DFT results

Q: What does HSE06 on r2SCAN+rVV10 geometries give for a free-standing (010) film of 6 cation layers cut from monoclinic (P21/c) HfO2 (with 1 HF taken up on each face per 26 Å² cell) (remark: not checked against measurements; sensitive to the arrangement of H; the k-mesh can miss a band edge)?
A: The E_vac − E_CBM(bulk) averaged over both faces is 2.97 eV.

Task: estimate the one-shot HSE06 on r2SCAN+rVV10 orbitals and geometries result for an isolated slab with 6 metal-atom layers built from bulk ferroelectric Pca21 Hf0.5Zr0.5O2 in the (001) orientation (spontaneous polarization along c, Hf/Zr/Hf/Zr plane sequence, 2 H2O/26 Å² adsorbed on each face, 1 H⁺/26 Å² shifted from the + face to the − face) (remark: not checked against measurements; sensitive to the arrangement of H; the k-mesh can miss a band edge).
Answer: electron affinity (EA) based on the bulk conduction band edge, on the face with positive polarisation charge 0.94 eV and EA (bulk band edge, negative polar face) 0.40 eV

Q: What does r2SCAN+rVV10 give for an antipolar Pbca ZrO2 (100) slab in vacuum (6 cation layers) (clean surfaces, biaxial strain ε = -3%, indices of the 10.1 × 5.3 × 5.1 Å bulk cell) (remark: not checked against measurements; the k-mesh can miss a band edge)?
A: The E_vac − E_CBM(bulk) averaged over both faces is 3.58 eV.